Relaxed structures from a DFT study of interstitial In near the interface of amorphous HfO2 on amorphous InGaZn4O7

They can include metastable forms and reference structures, such as a clean host or a free molecule. Learned potentials proposed many of the starting structures, and made any amorphous part.

A periodic cell (Ga11Hf40In12O157Zn44, charge +3), relaxed in HSE06:
264
Lattice="11 0 0 0 11 0 0 0 26.5684" pbc="T T T"
O 4.411 8.556 0.145
O 10.97 7.084 0.518
O 2.993 6.423 0.62
O 9.747 9.46 0.847
In 1.494 2.49 0.871
O 6.759 8.932 0.951
Zn 0.191 10.752 1.046
Zn 7.348 7.078 1.056
O 6.201 5.512 1.276
Zn 2.884 8.305 1.439
O 1.891 9.91 1.433
Zn 5.929 1.758 1.456
O 1.323 4.448 1.465
In 8.007 10.451 1.549
O 5.183 10.95 1.507
Zn 4.445 5.941 1.948
O 10.89 1.532 2.003
Zn 3.333 0.024 2.125
O 7.833 1.375 2.227
Zn 10.19 7.874 2.154
O 2.644 1.811 2.468
Zn 5.529 9.127 2.541
O 5.398 3.211 2.573
O 8.915 4.049 2.606
Ga 9.314 2.29 2.729
Zn 6.936 4.317 2.661
O 8.451 7.168 2.721
O 4.263 7.732 2.876
Zn 1.49 5.103 3.229
O 3.474 5.338 3.565
O 0.122 6.46 3.601
O 7.07 9.916 3.591
Zn 0.986 1.763 3.716
In 3.754 3.145 3.741
O 10.23 9.117 3.919
In 9.093 5.608 4.036
O 4.024 10.488 3.959
Zn 8.21 8.549 4.308
Zn 5.796 0.148 4.445
O 1.736 3.442 4.43
O 9.912 1.78 4.473
Ga 3.582 6.982 4.533
O 2.18 8.323 4.523
O 7.154 4.758 4.594
Ga 0.403 7.894 4.727
Zn 10.051 10.859 4.773
O 5.053 1.972 5.009
O 1.265 0.239 5.072
Ga 2.737 9.998 5.101
Zn 6.426 3.247 5.468
O 8.28 7.102 5.572
O 10.047 4.864 5.794
O 4.96 7.195 5.802
Zn 1.055 4.563 5.918
Zn 9.519 2.975 6.047
Zn 6.585 6.054 5.98
O 2.346 6.042 6.073
O 8.93 10.35 6.276
O 0.12 7.824 6.533
O 5.993 10.79 6.467
Ga 1.157 1.249 6.64
Zn 4.662 1.319 6.772
O 7.763 2.316 6.788
O 5.279 4.319 6.772
Zn 5.291 8.893 6.831
O 3.313 9.479 6.808
O 0.382 2.866 6.895
Ga 7.663 0.437 6.986
Zn 3.963 5.63 7.088
In 9.418 6.45 7.212
O 2.836 1.096 7.375
Zn 2.031 7.639 7.36
Zn 10.291 9.4 7.413
O 0.179 0.131 7.729
O 7.464 5.493 7.903
O 6.336 8.367 8.407
Ga 2.733 10.457 8.416
In 6.329 3.681 8.466
O 5.111 1.966 8.573
O 3.51 6.846 8.566
Zn 0.38 3.7 8.704
O 10.411 5.348 8.678
O 9.428 8.102 8.656
O 1.645 8.993 8.775
O 7.654 0.233 8.902
O 2.255 4.002 9.009
Zn 3.191 2.339 9.209
Ga 0.231 0.695 9.478
In 6.566 6.487 9.472
In 7.953 9.205 9.522
Zn 5.759 0.455 9.575
O 4.183 10.204 9.61
O 10.384 2.298 9.74
Zn 4.35 8.262 9.726
O 2.026 0.708 9.827
Zn 8.46 1.724 9.937
O 5.146 4.91 9.951
In 3.002 5.525 10.176
Ga 9.984 5.949 10.305
O 7.184 3.159 10.388
O 10.268 10.411 10.353
In 0.671 8.923 10.526
O 8.204 6.194 10.875
O 5.949 7.838 10.901
O 0.225 7.054 11.045
O 3.711 2.334 11.179
O 3.463 7.218 11.325
O 5.837 0.283 11.517
Zn 5.152 3.646 11.498
In 3.619 0.145 11.565
Zn 8.17 4.341 11.626
O 10.151 4.572 11.637
O 8.181 9.162 11.571
Zn 10.399 2.661 11.742
O 8.849 1.413 11.863
O 2.049 4.843 12.008
O 1.799 9.946 12.003
Zn 2.222 2.903 12.233
Zn 9.41 10.564 12.157
Ga 5.107 7.193 12.408
Zn 8.306 7.427 12.491
Zn 6.417 9.582 12.495
Zn 0.448 5.93 12.674
Zn 2.67 8.365 12.682
In 7.027 1.461 12.818
O 5 5.351 12.929
O 0.653 2.04 13.025
O 4.497 9.088 12.964
O 5.413 2.6 13.403
O 7.75 3.608 13.395
O 3.386 0.592 13.629
Zn 3.115 5.195 13.605
O 9.838 6.954 13.611
O 6.597 7.588 13.569
Zn 1.281 0.039 13.736
O 1.645 7.231 13.803
O 10.348 10.171 13.804
O 7.51 10.693 13.837
O 2.624 3.248 14.235
Zn 0.132 8.449 14.222
Zn 6.104 4.478 14.332
Hf 4.162 2.088 14.822
Ga 8.796 3.342 14.845
Zn 3.968 9.985 14.75
O 10.29 4.472 14.927
Hf 0.737 2.774 15.046
O 1.94 9.536 15.136
Hf 8.899 10.272 15.324
O 2.968 5.719 15.405
O 9.79 1.917 15.47
O 7.448 5.774 15.536
Hf 9.485 6.262 15.52
O 1.338 1.002 15.564
Hf 6.452 7.669 15.62
O 4.349 8.213 15.647
O 8.449 8.291 15.609
O 4.895 3.812 15.882
Hf 2.348 7.576 15.88
O 4.826 0.598 16.038
O 0.251 7.327 16.063
O 7.694 3.369 16.299
O 7.785 0.484 16.458
O 10.459 9.765 16.544
O 1.655 3.495 16.72
O 6.233 9.162 17.033
Hf 3.311 4.694 17.085
O 5.592 6.537 17.071
Hf 1.327 10.582 17.074
Hf 8.794 2.049 17.531
Hf 6.596 4.777 17.479
O 2.557 8.982 17.532
Hf 6.047 0.138 17.576
O 9.569 6.185 17.57
O 3.019 6.561 17.785
Hf 10.42 8.032 17.87
Hf 4.515 8.151 17.975
O 2.181 1.041 18.113
O 10.47 0.986 18.135
O 10.155 3.511 18.231
O 4.876 4.282 18.4
Hf 0.967 2.513 18.54
O 7.641 3.352 18.744
O 8.76 8.782 18.747
O 4.758 10.06 18.75
O 7.769 0.687 18.867
O 7.43 5.954 18.939
O 0.291 9.668 18.866
O 2.362 4.072 19.09
O 5.288 1.61 19.163
O 0.6 7.193 19.344
Hf 9.121 4.912 19.404
Hf 9.54 10.674 19.65
O 5.547 7.669 19.726
Hf 4.238 3.305 20.068
Hf 7.651 7.796 20.178
Hf 1.74 5.726 20.272
Hf 4.431 0.07 20.422
O 0.845 2.125 20.51
Hf 1.236 8.908 20.505
O 2.49 10.46 20.517
Hf 7.282 2.082 20.55
O 10.925 4.761 20.602
O 2.785 7.556 20.734
O 9.2 1.368 20.756
O 9.01 6.545 20.874
O 8.578 3.819 21.027
O 5.885 3.525 21.104
O 8.586 9.534 21.111
O 3.475 1.739 21.161
O 3.525 4.971 21.192
O 10.996 10.477 21.194
O 6.275 0.422 21.277
Hf 10.307 2.881 21.628
Hf 4.722 7.47 21.62
O 4.651 9.54 21.837
Hf 1.698 0.807 21.888
O 0.06 8.02 22.057
O 6.746 8.15 22.088
O 1.368 5.893 22.331
O 5.826 5.965 22.525
Hf 10.075 6.075 22.607
O 7.481 2.3 22.736
Hf 9.863 9.775 22.81
Hf 6.393 10.135 22.82
O 10.925 1.312 22.914
O 1.727 3.217 22.92
Hf 6.578 4.111 22.999
O 1.803 9.693 22.977
Hf 2.963 4.652 23.147
O 10.329 4.082 23.248
O 3.629 7.232 23.338
O 8.23 5.476 23.461
Hf 1.621 7.686 23.46
O 8.243 10.751 23.541
O 8.989 8.025 23.596
O 4.642 3.523 23.664
O 2.417 0.996 23.811
Hf 7.089 7.113 24.009
O 5.683 0.53 24.211
Hf 0.577 2.454 24.544
O 0.019 6.707 24.492
O 5.981 8.838 24.501
Hf 7.761 1.457 24.653
O 10.811 9.632 24.669
O 2.475 5.675 24.833
Hf 4.085 1.899 24.893
O 9.568 2.039 25.03
O 7.27 3.554 24.979
Zn 9.184 4.087 24.95
Hf 1.894 10.402 24.997
O 5.644 6.054 25.16
O 2.206 8.389 25.269
Hf 3.966 7.119 25.453
O 2.439 2.922 25.611
Hf 9.902 8.074 25.636
O 3.678 0.027 25.789
O 0.005 4.059 25.783
O 8.172 7.121 25.836
O 0.854 0.864 26.029
Hf 5.544 10.138 26.125
Zn 5.977 4.372 26.245
O 7.301 0.283 26.26
O 5.214 2.551 26.357
Hf 1.136 5.61 26.407

A periodic cell (Ga11Hf40In12O157Zn44, charge +2, net moment 1 μB), relaxed in HSE06:
264
Lattice="11 0 0 0 11 0 0 0 26.5684" pbc="T T T"
O 4.439 8.554 0.042
O 10.963 7.083 0.537
O 2.995 6.397 0.582
In 1.508 2.53 0.859
O 6.768 8.933 0.92
O 9.737 9.466 0.881
Zn 7.35 7.078 1.072
Zn 0.152 10.784 1.059
O 1.932 9.953 1.152
O 6.195 5.52 1.279
Zn 5.925 1.746 1.442
O 1.301 4.478 1.44
Zn 2.908 8.322 1.36
O 5.19 10.936 1.472
In 7.989 10.451 1.584
Zn 4.433 5.934 1.938
O 10.883 1.554 1.995
Zn 3.334 0.036 2.057
Zn 10.171 7.862 2.178
O 7.816 1.379 2.256
O 2.635 1.809 2.445
O 5.362 3.218 2.522
Zn 5.517 9.129 2.51
O 8.896 4.056 2.601
Ga 9.303 2.3 2.739
Zn 6.914 4.303 2.666
O 8.428 7.179 2.734
O 4.224 7.749 2.816
Zn 1.47 5.115 3.213
O 3.46 5.348 3.542
O 0.102 6.464 3.595
O 7.04 9.906 3.581
Zn 0.974 1.776 3.71
In 3.747 3.15 3.737
O 10.228 9.124 3.908
O 3.986 10.5 3.908
In 9.063 5.614 4.043
Zn 5.763 0.146 4.433
O 1.726 3.458 4.401
Zn 8.203 8.582 4.361
O 9.918 1.787 4.471
Ga 3.556 6.991 4.512
O 2.161 8.34 4.472
O 7.124 4.756 4.584
Ga 0.392 7.895 4.725
Zn 10.058 10.865 4.786
O 5.037 1.978 4.994
O 1.249 0.244 5.056
Ga 2.725 10.006 5.083
Zn 6.427 3.239 5.484
O 8.257 7.1 5.575
O 10.033 4.87 5.787
O 4.945 7.208 5.763
Zn 1.045 4.576 5.904
Zn 6.559 6.047 5.984
O 2.337 6.059 6.039
Zn 9.516 2.978 6.056
O 8.89 10.298 6.231
O 5.971 10.786 6.447
O 0.106 7.825 6.525
Ga 1.139 1.256 6.631
Zn 4.653 1.323 6.766
O 7.762 2.297 6.756
O 5.263 4.334 6.762
Zn 5.274 8.887 6.822
O 3.296 9.473 6.784
O 0.39 2.888 6.88
Ga 7.655 0.419 6.967
Zn 3.942 5.644 7.086
In 9.4 6.449 7.218
O 2.82 1.083 7.351
Zn 2.008 7.647 7.356
Zn 10.278 9.401 7.418
O 0.092 0.178 7.696
O 7.463 5.487 7.9
O 6.289 8.363 8.424
Ga 2.728 10.457 8.403
In 6.31 3.683 8.467
O 5.087 1.965 8.572
O 3.466 6.863 8.556
Zn 0.373 3.704 8.7
O 10.42 5.361 8.681
O 9.408 8.104 8.652
O 1.577 9.036 8.729
O 7.643 0.235 8.887
O 2.247 4.007 9.01
Zn 3.174 2.343 9.209
Ga 0.202 0.707 9.456
In 6.575 6.481 9.484
In 7.937 9.209 9.532
Zn 5.749 0.442 9.562
O 4.16 10.198 9.606
O 10.363 2.314 9.739
Zn 4.38 8.257 9.715
O 2.002 0.717 9.803
Zn 8.433 1.743 9.933
O 5.129 4.925 9.935
In 2.994 5.531 10.178
Ga 9.99 5.949 10.313
O 10.264 10.417 10.35
O 7.125 3.155 10.448
In 0.67 8.932 10.518
O 8.211 6.196 10.885
O 5.965 7.84 10.93
O 0.23 7.061 11.054
O 3.699 2.336 11.185
O 3.476 7.221 11.319
O 5.818 0.265 11.514
Zn 5.181 3.622 11.46
In 3.602 0.163 11.555
Zn 8.163 4.348 11.645
O 8.19 9.16 11.588
Zn 10.395 2.66 11.74
O 10.148 4.575 11.652
O 8.845 1.413 11.861
O 2.046 4.854 12.026
O 1.804 9.948 12.004
Zn 2.213 2.917 12.239
Zn 9.418 10.568 12.153
Ga 5.116 7.181 12.429
Zn 8.31 7.424 12.5
Zn 6.413 9.571 12.489
Zn 0.455 5.934 12.678
Zn 2.679 8.361 12.669
In 7.017 1.452 12.802
O 4.997 5.343 12.943
O 0.647 2.045 13.036
O 4.511 9.047 13.013
O 5.407 2.57 13.434
O 7.741 3.613 13.413
O 3.382 0.572 13.64
Zn 3.121 5.188 13.622
O 9.848 6.951 13.63
O 6.615 7.562 13.6
Zn 1.286 0.04 13.738
O 1.659 7.242 13.82
O 10.358 10.171 13.808
O 7.505 10.689 13.848
O 2.619 3.237 14.247
Zn 0.142 8.45 14.218
Zn 6.084 4.434 14.327
Hf 4.147 2.062 14.837
Zn 3.975 9.964 14.762
Ga 8.787 3.324 14.855
O 10.281 4.455 14.954
Hf 0.732 2.768 15.058
O 1.952 9.534 15.166
Hf 8.901 10.284 15.318
O 2.97 5.716 15.428
O 9.772 1.882 15.462
Hf 9.5 6.258 15.529
O 1.33 0.994 15.571
O 7.476 5.778 15.588
Hf 6.468 7.66 15.643
O 8.46 8.3 15.639
O 4.353 8.201 15.697
O 4.89 3.796 15.892
Hf 2.351 7.569 15.898
O 4.813 0.576 16.067
O 0.259 7.333 16.08
O 7.667 3.343 16.296
O 7.774 0.457 16.483
O 10.461 9.776 16.558
O 1.669 3.484 16.723
Hf 3.331 4.67 17.094
O 5.598 6.525 17.094
O 6.239 9.147 17.071
Hf 1.336 10.575 17.081
Hf 8.785 2.028 17.523
Hf 6.617 4.773 17.49
Hf 6.038 0.125 17.602
O 9.585 6.205 17.587
O 2.554 8.962 17.565
O 3.017 6.523 17.843
Hf 10.421 8.056 17.875
Hf 4.518 8.139 17.997
O 2.16 1.045 18.118
O 10.159 3.502 18.112
O 10.443 0.982 18.18
O 4.909 4.275 18.413
Hf 0.956 2.524 18.561
O 7.672 3.355 18.745
O 8.783 8.799 18.832
O 4.762 10.044 18.79
O 7.771 0.7 18.899
O 0.301 9.679 18.873
O 7.466 5.945 18.967
O 2.426 4.022 19.071
O 5.265 1.598 19.16
O 0.61 7.2 19.342
Hf 9.197 4.891 19.363
O 5.566 7.642 19.733
Hf 9.54 10.698 19.689
Hf 4.258 3.272 20.062
Hf 1.781 5.713 20.211
Hf 7.668 7.731 20.176
O 0.052 4.621 20.408
Hf 4.463 0.067 20.467
O 0.866 2.037 20.508
Hf 1.244 8.894 20.494
Hf 7.337 2.128 20.571
O 2.527 10.427 20.584
O 2.807 7.553 20.743
O 9.234 1.381 20.801
O 9.107 6.536 20.851
O 8.674 3.817 20.985
O 5.912 3.559 21.092
O 3.501 1.727 21.216
O 3.485 4.904 21.21
O 8.502 9.632 21.23
O 0.013 10.457 21.19
O 6.308 0.481 21.287
Hf 10.382 2.899 21.64
Hf 4.736 7.493 21.634
O 4.767 9.545 21.84
Hf 1.714 0.779 21.933
O 0.074 8.056 22.083
O 6.8 8.068 22.066
O 1.339 5.889 22.285
O 5.762 5.967 22.544
O 7.495 2.367 22.741
Hf 10.03 6.165 22.674
Hf 6.626 10.092 22.698
O 1.596 3.126 22.839
O 10.896 1.225 22.945
Hf 9.96 9.861 22.874
Hf 6.514 4.136 23.017
Hf 2.848 4.556 23.114
O 1.773 9.709 23.063
O 10.305 4.164 23.211
O 8.191 5.507 23.417
O 3.656 7.357 23.365
Hf 1.641 7.681 23.462
O 4.584 3.512 23.628
O 9.016 8.05 23.623
O 8.331 10.814 23.604
O 2.382 0.986 23.878
Hf 7.096 7.119 24.047
O 5.753 0.547 24.181
O 6.138 8.903 24.445
O 0.023 6.723 24.521
Hf 0.56 2.378 24.575
Hf 7.726 1.486 24.662
O 2.452 5.678 24.753
O 10.804 9.673 24.759
Hf 4.11 1.869 24.861
Zn 9.197 4.084 24.919
O 9.559 2.065 25.043
O 7.27 3.597 24.984
Hf 1.917 10.367 25.125
O 5.656 6.051 25.161
O 2.153 8.329 25.309
Hf 3.958 7.079 25.43
O 2.454 2.941 25.568
O 0.031 4.059 25.745
Hf 9.902 8.093 25.674
O 3.739 0.022 25.763
O 8.188 7.097 25.851
O 0.853 0.892 26.062
Hf 5.607 10.143 26.058
O 7.322 0.317 26.289
O 5.231 2.543 26.324
Zn 5.989 4.368 26.274
Hf 1.126 5.632 26.369

A periodic cell (Ga11Hf40In11O157Zn44), relaxed in r2SCAN:
263
Lattice="11 0 0 0 11 0 0 0 26.5684" pbc="T T T"
O 4.39 8.552 0.074
O 10.941 7.075 0.507
O 2.964 6.411 0.597
In 1.445 2.492 0.846
O 6.737 8.902 0.927
O 9.708 9.441 0.85
Zn 0.12 10.755 1.022
Zn 7.341 7.054 1.061
O 1.878 9.932 1.244
O 6.175 5.496 1.275
Zn 5.902 1.717 1.416
O 1.277 4.457 1.445
Zn 2.859 8.313 1.388
O 5.162 10.909 1.499
In 7.968 10.422 1.593
Zn 4.416 5.94 1.931
O 10.836 1.512 2.013
Zn 3.305 0.001 2.081
Zn 10.124 7.85 2.151
O 7.773 1.354 2.297
O 2.596 1.782 2.447
O 5.339 3.182 2.502
Zn 5.505 9.065 2.53
O 8.875 4.03 2.617
Zn 6.89 4.263 2.655
O 8.397 7.162 2.744
Ga 9.268 2.269 2.784
O 4.172 7.734 2.817
Zn 1.445 5.098 3.214
O 3.439 5.321 3.533
O 0.079 6.442 3.611
O 7.016 9.87 3.596
Zn 0.954 1.737 3.715
In 3.723 3.126 3.726
O 10.191 9.105 3.903
O 3.947 10.534 3.949
In 9.02 5.606 4.067
Zn 5.752 0.153 4.404
O 1.689 3.431 4.401
O 9.897 1.773 4.52
O 2.139 8.315 4.513
Zn 8.18 8.624 4.511
O 7.077 4.727 4.575
Ga 3.525 6.944 4.557
Ga 0.36 7.894 4.73
Zn 10.075 10.843 4.812
O 5.033 2.003 5.025
O 1.207 0.216 5.087
Ga 2.708 9.985 5.127
Zn 6.416 3.243 5.563
O 8.197 7.053 5.639
O 4.998 7.324 5.594
O 10.007 4.841 5.81
Zn 1.012 4.571 5.889
Zn 6.425 6.055 5.905
Zn 9.504 2.946 6.14
O 2.375 5.982 6.071
O 8.871 10.203 6.194
O 5.961 10.756 6.392
O 0.091 7.835 6.542
Ga 1.124 1.26 6.66
Zn 4.677 1.26 6.779
O 7.746 2.238 6.808
Zn 5.266 8.871 6.753
O 3.274 9.444 6.826
O 0.403 2.912 6.917
O 5.416 4.468 6.877
Ga 7.655 0.312 7.022
O 2.834 1.069 7.311
In 9.426 6.43 7.264
Zn 3.711 5.231 7.352
Zn 1.98 7.622 7.394
Zn 10.274 9.412 7.523
O 10.99 0.251 7.716
O 7.767 5.244 8.134
O 6.271 8.191 8.275
Ga 2.722 10.463 8.442
O 3.413 6.859 8.542
O 5.161 1.941 8.564
In 6.529 3.541 8.553
Zn 0.538 3.815 8.726
O 10.761 5.578 8.679
O 9.373 8.119 8.723
O 1.488 9.082 8.735
O 2.516 4.083 8.76
O 7.575 10.99 8.84
Zn 3.248 2.328 9.239
In 6.606 6.393 9.408
Ga 0.183 0.855 9.466
Zn 5.848 0.419 9.57
Zn 4.429 8.244 9.591
O 4.21 10.197 9.592
In 7.789 9.089 9.668
O 2.027 0.748 9.751
O 10.646 2.522 9.84
O 5.133 4.931 9.842
In 3.034 5.576 10.213
Ga 10.082 6.099 10.28
O 10.305 10.61 10.468
In 0.668 9.063 10.601
O 7.067 3.245 10.704
O 8.296 6.359 10.834
O 6.05 7.892 10.782
O 3.825 2.332 11.175
O 0.201 7.211 11.211
O 3.531 7.314 11.286
O 5.979 0.249 11.541
Zn 5.217 3.762 11.493
In 3.785 0.08 11.628
Zn 8.234 4.508 11.628
O 10.223 4.669 11.567
Zn 10.41 2.733 11.73
O 8.207 9.316 11.723
O 2.06 4.817 11.941
O 1.923 9.986 12.026
Zn 7.007 1.787 12.079
Zn 9.397 10.825 12.141
Zn 2.297 2.866 12.178
Ga 5.186 7.297 12.334
Zn 8.383 7.497 12.541
Zn 2.684 8.342 12.723
O 8.832 1.703 12.804
O 4.956 5.403 12.798
Zn 0.366 5.878 12.774
Zn 6.526 9.734 12.778
O 0.75 1.992 12.94
O 4.554 9.153 12.926
O 5.809 2.709 13.399
O 8.064 4.427 13.542
Zn 3.099 5.263 13.544
O 6.633 7.503 13.519
O 3.543 0.641 13.655
O 10.388 10.166 13.7
Zn 1.317 10.987 13.703
O 9.774 6.853 13.755
O 1.654 7.182 13.8
O 2.803 3.236 14.189
Zn 6.189 4.685 14.171
Zn 10.977 8.34 14.348
Ga 8.922 3.022 14.354
O 7.444 9.787 14.53
O 10.547 4.245 14.636
Hf 4.462 2.179 14.712
Zn 3.99 10.051 14.796
Hf 0.919 2.736 14.95
O 1.943 9.505 15.131
Hf 9.046 10.755 15.192
O 9.867 1.772 15.39
O 3.088 5.711 15.375
Hf 9.187 5.717 15.437
O 1.293 0.904 15.531
O 7.131 5.82 15.504
Hf 6.671 7.913 15.58
O 4.41 8.336 15.682
O 5.03 3.833 15.946
Hf 2.389 7.553 15.892
O 4.839 0.694 16.029
O 8.29 3.751 16.125
O 0.4 7.352 16.137
O 8.639 7.734 16.073
O 7.672 0.867 16.301
O 10.237 9.785 16.398
O 1.729 3.42 16.709
Hf 1.265 10.48 17.021
Hf 3.348 4.673 17.055
O 5.71 6.74 17.15
O 6.331 9.305 17.102
Hf 8.853 2.185 17.42
Hf 6.588 4.922 17.397
Hf 6.076 0.241 17.537
O 9.615 5.866 17.464
Hf 10.103 7.912 17.574
O 2.58 8.98 17.564
O 3.062 6.534 17.769
Hf 4.564 8.245 17.925
O 2.152 0.882 18.097
O 10.438 0.953 18.073
O 10.243 3.451 18.371
O 4.894 4.391 18.422
Hf 1.019 2.422 18.507
O 7.617 3.397 18.58
O 0.151 9.523 18.66
O 4.747 10.151 18.722
O 7.789 0.72 18.776
O 8.653 8.795 18.797
O 7.463 6.005 18.962
O 2.358 4.016 19.094
O 5.306 1.674 19.17
O 0.499 7.057 19.271
Hf 9.171 4.946 19.363
Hf 9.473 10.639 19.548
O 5.521 7.712 19.737
Hf 4.251 3.323 20.035
Hf 1.711 5.708 20.209
Hf 7.605 7.764 20.182
Hf 1.147 8.824 20.292
Hf 4.418 0.055 20.42
O 0.83 2.053 20.486
Hf 7.268 2.094 20.457
O 2.476 10.36 20.502
O 9.152 1.299 20.745
O 10.901 4.757 20.686
O 2.717 7.537 20.719
O 8.568 3.765 20.919
O 9.012 6.531 20.881
O 10.974 10.41 21.046
O 3.439 1.72 21.126
O 5.894 3.536 21.088
O 6.278 0.452 21.249
O 3.535 4.99 21.175
O 8.475 9.598 21.179
Hf 10.269 2.802 21.567
Hf 4.686 7.457 21.596
O 4.683 9.541 21.829
Hf 1.687 0.713 21.856
O 0.041 8.02 21.989
O 6.727 8.093 22.086
O 1.371 5.886 22.318
O 5.786 5.947 22.521
Hf 10.123 5.993 22.525
O 7.505 2.324 22.719
Hf 6.532 10.102 22.718
Hf 9.903 9.828 22.776
O 10.895 1.204 22.88
O 1.708 3.193 22.883
Hf 6.568 4.105 22.983
O 1.72 9.738 23.013
Hf 2.945 4.623 23.108
O 10.307 3.988 23.215
O 3.612 7.288 23.332
O 8.25 5.468 23.417
Hf 1.598 7.713 23.392
O 4.636 3.497 23.63
O 8.953 8.107 23.617
O 8.293 10.802 23.56
O 2.377 0.982 23.811
Hf 7.101 7.102 23.999
O 5.712 0.517 24.17
O 0.002 6.704 24.444
Hf 0.561 2.424 24.494
O 6.066 8.861 24.472
Hf 7.734 1.463 24.646
O 10.778 9.662 24.695
Hf 4.078 1.87 24.844
O 2.477 5.629 24.806
Zn 9.177 4.084 24.917
O 9.556 2.032 25.021
O 7.262 3.576 24.981
Hf 1.866 10.384 25.049
O 5.63 6.049 25.154
O 2.144 8.351 25.249
Hf 3.935 7.091 25.42
O 2.43 2.895 25.584
Hf 9.88 8.072 25.596
O 0.005 4.051 25.74
O 3.691 0.013 25.759
O 8.167 7.072 25.837
O 0.812 0.874 26.031
Hf 5.558 10.124 26.063
Zn 5.956 4.363 26.241
O 7.282 0.308 26.294
O 5.209 2.531 26.316
Hf 1.114 5.619 26.37
